Simulation summary

When a Sc_{Al}-Va_{N} pair in wurtzite AlN (charge 0, spin 1/2, about Cs symmetry, nucleus: Al with 4 N at 1.86 to 1.90 Å, 3.26 Å from the atom with the most spin, mean of 2 alike) is calculated with r2SCAN on HSE06 geometries (remark: the sign means little, as η is near 1), the ²⁷Al nuclear quadrupole coupling constant (NQCC) is 2.29 MHz.

When a Ge_{Al}-Mg_{Al} pair in alpha-Al2O3 (charge -1, spin 1/2, about C3 symmetry, nucleus: Al with 6 O at 1.84 to 1.99 Å, 3.5 Å from the atom with the most spin, mean of 3 alike) is calculated with PBEsol on HSE06 geometries (remark: this charge is never the stable one), the ²⁷Al nuclear quadrupole coupling constant (NQCC) is 2.19 MHz and the integrated spin magnetization in the atom's Voronoi volume is 0.003 electrons.